Calculated properties

Calculations on tin at the lanthanum position in hexagonal La2O3 (charge -1, atom: Sn with 4 O at 2.19 to 2.30 Å, part of the defect) with r2SCAN ΔSCF (remark: such values missed their lab check, which had only other elements) yield a Sn 3d XPS chemical shift vs. Sn on the La site (q = +1) of -0.81 eV, a Sn 3d initial-state CLS vs. Sn_La (q = +1) of -0.67 eV and a final-state contribution to the Sn 3d core-level shift relative to Sn on the La site in charge state +1 of -0.14 eV.
Calculations on the aqueous reaction H2O + H8OSi4 (SMILES O[SiH]1[SiH2][SiH2][SiH2]1) → SiH(OH)2(SiH2SiH2SiH3) (undissociated molecules at 1 mol/L in pure water, no explicit solvent) with ωB97M-V/SMD//B3LYP-D4 (remark: checked against only a few measurements) yield a free-energy change ΔG from reactants to products at 25 °C of -128.5 kJ mol⁻¹ and an electronic energy of reaction of -152.3 kJ mol⁻¹.